Simulation summary

reduced-density amorphous InGaZnO₄ (ρ = 4.75 g cm⁻³), O atom (neighbours Ga at 1.84 Å (which has 4 O), In at 2.10 Å (4 O), In at 2.15 Å (6 O); 2.65 Å from the defect) at an O vacancy (charge 0; the missing O was bonded to 1 In, 1 Ga and 2 Zn; nearest metals Zn at 2.1 Å, Ga at 2.2 Å, In at 2.3 Å, Zn at 2.4 Å and Zn at 3.0 Å), smeared by 1 eV, energy axis anchored to the peak position measured for ZnO
functional: r2SCAN with half a core hole
remark: such values missed their lab check; a learned potential made the glass
O K-edge onset energy (σ = 0.25 Mb): 531.88 eV
center of gravity of the O K-edge absorption from 528 to 548 eV: 538.74 eV
energy position of peak 1 of 3 in the O K-edge X-ray absorption near-edge structure: 533.2 eV
E_peak (O K-edge XAS, 2nd of 3 peaks): 537.1 eV
O K-edge absorption peak energy (3rd of 3 peaks): 541.1 eV